Calculated properties

- W(CO)$_6$ on the Ti-ended clean TiN(111) slab, adsorbed without dissociation, 1.08/nm²: rev-vdW-DF2 shortest bond from adsorbate W to surface Ti 2.69 Å